Simulation summary

Task: estimate the r²SCAN result for a P_Si substitutional defect at the Σ5 (310)[001] symmetric tilt GB in NiSi₂ (fluorite) (substituting for Si 1.0 Å from the boundary plane, one solute atom per 0.92 nm²) (remark: not checked against measurements).
Answer: solute segregation energy, referenced to a substitutional site in bulk NiSi₂ (negative values favour segregation) -0.44 eV